Simulation summary

1. beryllium-doped Hf₀.₅Zr₀.₅O₂, antipolar orthorhombic phase (Pbca), 9.38% of cation sites doped, 4.69% of oxygen sites vacant as compensation, fully relaxed, single Zr₁₅Hf₁₄Be₃O₆₁ SQS: DFT-PBEsol (remark: not checked against measurements) smallest of the three pseudocubic lattice parameters 5.039 Å, b_pc (a_pc ≤ b_pc ≤ c_pc) 5.063 Å, longest edge of the pseudocubic cell 5.194 Å
2. monoclinic (P21/c) ZrO2 with Ti on 18.8% of the cation sites, stress-free, one quasi-random Zr26Ti6O64 cell: DFT-PBEsol (remark: not checked against measurements) smallest of the three pseudocubic lattice parameters 5.072 Å, b_pc (a_pc ≤ b_pc ≤ c_pc) 5.149 Å, longest edge of the pseudocubic cell 5.271 Å
3. In-doped m-HfO₂ (P21/c), 6.25 cat% In, with 1.56% compensating O vacancies, fully relaxed, single Hf₃₀In₂O₆₃ SQS: DFT-PBEsol (remark: not checked against measurements) smallest of the three pseudocubic lattice parameters 5.110 Å, b_pc (a_pc ≤ b_pc ≤ c_pc) 5.175 Å, longest edge of the pseudocubic cell 5.284 Å
4. monoclinic (P21/c) Hf0.5Zr0.5O2 with Yb on 18.8% of the cation sites and compensating vacancies on 4.69% of the O sites, stress-free, one quasi-random Hf13Zr13Yb6O61 cell: DFT-PBEsol (remark: not checked against measurements; the monoclinic phase is strongly distorted) smallest of the three pseudocubic lattice parameters 5.176 Å, b_pc (a_pc ≤ b_pc ≤ c_pc) 5.187 Å, longest edge of the pseudocubic cell 5.316 Å
5. oxygen-deficient, aluminum-doped ZrO₂ in the tetragonal P42/nmc structure (compensating vacancies on 1.56% of O sites, dopants on 6.25% of cation sites and filling one by one the adjacent cation layers stacked along b of the polar cell), σ = 0, Zr₃₀Al₂O₆₃ supercell: DFT-PBEsol (remark: not checked against measurements) smallest of the three pseudocubic lattice parameters 5.062 Å, b_pc (a_pc ≤ b_pc ≤ c_pc) 5.073 Å, longest edge of the pseudocubic cell 5.096 Å
6. monoclinic (P21/c) ZrO2 with Ga on 12.5% of the cation sites and compensating vacancies on 3.12% of the O sites, stress-free, one quasi-random Zr28Ga4O62 cell: r2SCAN+rVV10 (remark: not checked against measurements) smallest of the three pseudocubic lattice parameters 5.075 Å, b_pc (a_pc ≤ b_pc ≤ c_pc) 5.201 Å, longest edge of the pseudocubic cell 5.244 Å
7. tetragonal (P42/nmc) HfO2 with La on 6.25% of the cation sites, Ce on 3.12% of the cation sites and compensating vacancies on 1.56% of the O sites, stress-free, one quasi-random Hf29La2CeO63 cell: DFT (LDA) (remark: not checked against measurements; the tetragonal cell is distorted, and is tetragonal only on average) smallest of the three pseudocubic lattice parameters 5.066 Å, b_pc (a_pc ≤ b_pc ≤ c_pc) 5.080 Å, longest edge of the pseudocubic cell 5.106 Å
8. tetragonal (P42/nmc) Hf0.25Zr0.75O2 with uncompensated vacancies on 1.56% of the O sites, stress-free, one quasi-random Zr24Hf8O63 cell: DFT-PBEsol (remark: not checked against measurements) smallest of the three pseudocubic lattice parameters 5.061 Å, b_pc (a_pc ≤ b_pc ≤ c_pc) 5.061 Å, longest edge of the pseudocubic cell 5.171 Å
9. (Y, Ta)-codoped t-Hf₀.₅Zr₀.₅O₂ (P42/nmc) with dopants on 12.5% and 12.5% of cation sites, respectively, fully relaxed, single Hf₁₂Zr₁₂Y₄Ta₄O₆₄ SQS: DFT-HSE06 (remark: not checked against measurements) smallest of the three pseudocubic lattice parameters 5.098 Å, b_pc (a_pc ≤ b_pc ≤ c_pc) 5.109 Å, longest edge of the pseudocubic cell 5.193 Å
10. non-polar orthorhombic (Pbcn) HfO2 with Si on 6.25% of the cation sites, with the dopants filling adjacent cation planes in turn, normal to the polar phase's b axis, σ = 0, Hf₃₀Si₂O₆₄ supercell: DFT-PBEsol (remark: not checked against measurements) smallest of the three pseudocubic lattice parameters 4.868 Å, b_pc (a_pc ≤ b_pc ≤ c_pc) 5.144 Å, longest edge of the pseudocubic cell 5.656 Å
11. Co-doped m-ZrO₂ (P21/c), 9.38 cat% Co, with 4.69% compensating O vacancies, fully relaxed, single Zr₂₉Co₃O₆₁ SQS: DFT-PBEsol (remark: not checked against measurements) smallest of the three pseudocubic lattice parameters 5.133 Å, b_pc (a_pc ≤ b_pc ≤ c_pc) 5.152 Å, longest edge of the pseudocubic cell 5.296 Å
12. dual cation-doped m-Hf₀.₅Zr₀.₅O₂ (P21/c) with La on 3.12% and Ga on 3.12% of cation sites and charge-compensating vacancies on 1.56% of O sites, fully relaxed, single Hf₁₅Zr₁₅LaGaO₆₃ SQS: DFT-PBEsol (remark: not checked against measurements) smallest of the three pseudocubic lattice parameters 5.120 Å, b_pc (a_pc ≤ b_pc ≤ c_pc) 5.187 Å, longest edge of the pseudocubic cell 5.301 Å